First-principles data

When a polar o-phase (Pca21) Hf₀.₅Zr₀.₅O₂ (100) film with 6 layers of metal ions and vacuum on both sides (polarization along c, layer-ordered Hf/Zr, 1×2 surface cell, clean faces, 1 Mg on Hf sites and 1 O vacancy per 51 Å², dopants in the surface cation layer on the side whose vacuum level was lower in the undoped film) is calculated with LDA on r2SCAN+rVV10 geometries (remark: not checked against measurements), the Mg incorporation energy from rock salt MgO with monoclinic HfO₂ formed is -0.007 eV per Mg and the change with doping in E_vac(high) − E_vac(low), with high and low denoting the faces as ranked before doping is 0.09 eV.